Simulation summary

According to ωB97X-D3(BJ), gaseous InMe3(NHMe2)⁺ (doublet, cation of: (dimethylamine)trimethylindium) has a shortest In–C bond length (central atom to ligand) of 2.110 Å, a largest In–C separation between centre and ligand of 2.614 Å, a d(In–N) of 2.302 Å, a minimum C-In-C angle of 95 °, a largest carbon–indium–carbon bond angle of 152 ° and a smallest ∠(C–In–N) of 95 °.
According to PBE0-D3(BJ), gaseous InMe3(C2H4) has a min. d(In-C) (central atom–ligand) of 2.170 Å, a max. In-C bond length (central atom to ligand) of 2.926 Å, an IAO charge on the central In of 0.95 e and a net Bader charge on the In center of 1.24 e.
According to PBE0-D3(BJ), gaseous InMe2(nBu) has a min. d(In-C) (central atom–ligand) of 2.164 Å, a max. In-C bond length (central atom to ligand) of 2.178 Å, an IAO charge on the central In of 0.97 e and a net Bader charge on the In center of 1.22 e.
At the ωB97X-D3(BJ) level, gaseous InMe2(OMe)⁻ (doublet, anion of: methoxodimethylindium) shows a shortest In–C bond length (central atom to ligand) of 2.211 Å, a largest In–C separation between centre and ligand of 2.223 Å, a d(In–O) of 2.104 Å, a C–In–C interatomic angle of 113 °, a smallest ∠(C–In–O) of 102 ° and a max. bond angle C-In-O of 104 °.
According to ωB97X-D3(BJ), gaseous InMe(iBu) (name: isobutyl(methyl)indium) has a shortest In–C bond length (central atom to ligand) of 2.184 Å, a largest In–C separation between centre and ligand of 2.199 Å and a C–In–C interatomic angle of 123 °.
According to ωB97X-D3(BJ), gaseous InMe2(O2CH)⁻ (doublet, rearranged, anion of: (formato)dimethylindium) has a minimum In-C distance of 2.203 Å and a minimum In-O distance of 2.211 Å.
At the ωB97X-D3(BJ) level, gaseous In(allyl)2⁺ (singlet, cation of: bis(allyl)indium) shows a shortest In–C bond length (central atom to ligand) of 2.093 Å, a largest In–C separation between centre and ligand of 3.485 Å and an allyl-In-allyl angle of 116 degrees.
According to ωB97X-D3(BJ), gaseous InMe2F⁺ (doublet, cation of: fluorodimethylindium) has a shortest In–C bond length (central atom to ligand) of 2.095 Å, a largest In–C separation between centre and ligand of 2.494 Å, a d(In–F) of 1.891 Å, a C–In–C interatomic angle of 110 °, a smallest ∠(C–In–F) of 90 ° and a max. bond angle C-In-F of 160 °.